Compound & Space group & Theory & Remark & Result \\
\hline
Br6 Cd1 Sn2 & R-3m & r²SCAN+rVV10 & - & E_form -0.86 eV/atom \\
In2 Sb3 & R-3m & r²SCAN+rVV10 & - & average Bader charge of In 0.43 e; average Bader charge of Sb -0.28 e \\
Pd6 Si4 Sr1 & P-6m2 & r²SCAN & - & σ_abs/V for a small spherical nanoparticle in water at λ = 400–700 nm 20 μm²/μm³; σ_abs/V for a small spherical nanoparticle in water at λ = 700–1350 nm 5.5 μm²/μm³ \\
Ag1 As3 La2 Pt4 & P-4m2 & r²SCAN & - & 450 nm reflectance 48 %; 550 nm reflectance 46 %; 633 nm reflectance 44 %; 650 nm reflectance 45 % \\
Ir1 Nb2 Pd1 & P4/mmm & r²SCAN & - & unscreened plasma frequency 6.80 eV; v_F,rms 5.97 ×10⁵ m/s; bulk resistivity × electron mean free path 6.89 ×10⁻¹⁶ Ω m²; lowest free-carrier plasma energy 6.70 eV; maximum plasma energy ħω_p 7.02 eV; figure of merit ρλ along the optimal transport axis 6.89 ×10⁻¹⁶ Ω m² \\
Eu2 Fe2 Li1 N3 & C2/c & r²SCAN & - & magnetic moment 1.75 μB per atom \\
KB5O7(OH)2 & P21/c & r²SCAN & - & elastic stiffness constant C44 12.9 GPa; elastic stiffness constant C55 12.8 GPa; elastic stiffness constant C66 46.9 GPa; elastic stiffness constant C15 1.5 GPa; elastic stiffness constant C25 -1.3 GPa; elastic stiffness constant C35 -2.3 GPa \\
Fe2CrAl & Fm-3m & r²SCAN & - & wavelength of the dip in reflectivity 530 nm; reflectance at the dip minimum 54 % \\
Ag1 Ba2 N1 Ni1 & P4/mmm & r²SCAN & - & per-atom electron population of the occupied Ba(5p) states 6.0; occupied Ba 5p band center relative to the Fermi level -14.05 eV; per-atom electron population of the occupied Ni(3d) states 8.6; occupied Ni 3d band center relative to the Fermi level -2.27 eV; per-atom electron population of the occupied Ag(4d) states 9.9; occupied Ag 4d band center relative to the Fermi level -5.32 eV \\
Co2 Li11 O8 & Pmm2 & HSE06 & - & calculated VBM–CBM gap 2.15 eV \\
La1 Na3 Se6 Sm2 & C2/m & r²SCAN+rVV10 shifted to the HSE06 gap & 4f levels left out & absorption threshold for vertical transitions at α = 1 μm⁻¹ 3.36 eV; calculated optical absorption onset relative to E_g 0.70 eV; absorption threshold for vertical transitions at α = 10 μm⁻¹ 3.42 eV; absorption coefficient at 589 nm from direct transitions 0.00 per μm; maximum theoretical PV efficiency for a 0.5-micrometer-thick absorber (direct absorption only) 1.7 % \\
Cu1 Fe4 Pd5 & P4/mmm & r²SCAN & - & average Bader charge of Fe 0.60 e; average Bader charge of Pd -0.52 e; average Bader charge of Cu 0.20 e \\
Pt3 Ta1 Zn2 & P4/mmm & r²SCAN & - & unscreened plasma frequency 5.91 eV; v_F,rms 7.72 ×10⁵ m/s; bulk resistivity × electron mean free path 11.8 ×10⁻¹⁶ Ω m²; lowest free-carrier plasma energy 5.78 eV; maximum plasma energy ħω_p 6.14 eV; figure of merit ρλ along the optimal transport axis 11.2 ×10⁻¹⁶ Ω m² \\
Au2 Ba4 Pt1 & C2/m & r²SCAN & - & electronic DOS at the Fermi energy 0.47 per eV per atom \\
Li1 Mo4 Nd2 O16 Rb1 & C2/c & r²SCAN & - & EFG V_zz (Rb) -6.03 ×10²¹ V/m²; rubidium electric field gradient (EFG) asymmetry parameter 0.64; modulus of the rubidium nuclear quadrupole coupling e²Qq/h 19.5 MHz; position of the highest-frequency peak in the rubidium NQR spectrum 10.4 MHz; EFG V_zz (Li) 0.154 ×10²¹ V/m²; lithium electric field gradient (EFG) asymmetry parameter 0.41 \\
ScZr2Ir & Immm & r²SCAN & - & colour parameter L* 80; a* value -2; b* value 3; CIE 1976 a,b chroma 4 \\